Computed values

With DFT-PBEsol, we obtain for AgGaPtZn [P4mm, #99] (remark: doubtful) an avg. Fermi velocity v_F of 8.922 10⁵ m/s.

Calculations on CaAg2Sn [P4/mmm] with hybrid DFT (HSE06) (remark: doubtful) yield an avg. Fermi velocity v_F of 9.914 10⁵ m/s.

With DFT (LDA), we obtain for Au2CeMg [Fm-3m, #225] (remark: doubtful) an avg. Fermi velocity v_F of 1.851 10⁵ m/s.

With DFT (r2SCAN), we obtain for AgInMnZn [P4mm, #99] an avg. Fermi velocity v_F of 5.672 10⁵ m/s, a spin polarisation of the electronic states near the Fermi level of -39.02 % and a largest on-site spin moment of 3.773 μ_B.

With r2SCAN+D3(BJ)-ATM, we obtain for RhPtZnCd [Pmmm] (on the lattice of RhPtZnIn) (remark: doubtful) an avg. Fermi velocity v_F of 5.871 10⁵ m/s.

Calculations on Ag2SrY [P4/mmm, #123] with hybrid DFT (HSE06) yield an avg. Fermi velocity v_F of 5.451 10⁵ m/s.

With revTPSS, we obtain for Ca2PdRh [Fm-3m, #225] (remark: doubtful) an avg. Fermi velocity v_F of 7.386 10⁵ m/s.

Calculations on Pd3Zn [Pmmm, #47] (on the lattice of Rh3Zn) with vdW-DF-cx yield an avg. Fermi velocity v_F of 3.613 10⁵ m/s.

Calculations on AgIn3 [P4/mmm, #123] with WC yield an avg. Fermi velocity v_F of 10.21 10⁵ m/s.

Calculations on LaSr [P4/nmm, #129] with DFT-PBEsol (remark: doubtful) yield an avg. Fermi velocity v_F of 1.780 10⁵ m/s.

Calculations on L12 AgPt3 (-1.6% uniaxial strain along [001]) with v2-sregTM yield an avg. Fermi velocity v_F of 4.261 10⁵ m/s.

With rSCAN, we obtain for SnTi3 [Pm-3m, #221] (+0.5% uniaxial strain along [111]) (remark: doubtful) an avg. Fermi velocity v_F of 1.882 10⁵ m/s.